Calculated properties

free-standing θ-Al2O3(-201) slab (C2/m) with 6 cation layers, indexed on a 11.8 × 2.9 × 5.6 Å cell, 2×1 cell, with 2 H2O taken up on each face per 41 Å² cell; one-shot HSE06 on r2SCAN+rVV10 orbitals and geometries (remark: not checked against measurements; sensitive to the arrangement of H; the k-mesh can miss a band edge); depth of the bulk conduction band minimum below the mean vacuum level of the two faces: 2.31 eV
free-standing GaN (100) thin film of 6 cation layers (body-centred tetragonal, P42/mnm), indexed on a 5.5 × 5.5 × 3.2 Å cell, 2×1 cell, with 4 H2O taken up on each face per 35 Å² cell; r2SCAN+rVV10 (remark: not checked against measurements; sensitive to the arrangement of H; the k-mesh can miss a band edge); depth of the bulk conduction band minimum below the mean vacuum level of the two faces: 2.15 eV
free-standing fluorite (Fm-3m) CeO2(111) slab with 5 cation layers, with 3 HF taken up on each face per 51 Å² cell; r2SCAN+rVV10 (remark: not checked against measurements; sensitive to the arrangement of H; the k-mesh can miss a band edge); depth of the bulk conduction band minimum below the mean vacuum level of the two faces: 5.78 eV
polar o-phase (Pca21) ZrO2 (011) film with 8 layers of metal ions and vacuum on both sides, polar axis c, with 1 × (O replaced by NH) on each face per 38 Å² cell; HSE06 on r2SCAN+rVV10 geometries (remark: not checked against measurements; it may have no barrier to the lower form; sensitive to the arrangement of H; only metastable; the k-mesh can miss a band edge); depth of the bulk conduction band minimum below the vacuum level of the positive polar face: 0.70 eV; bulk-referenced electron affinity (negative polarization face): 1.87 eV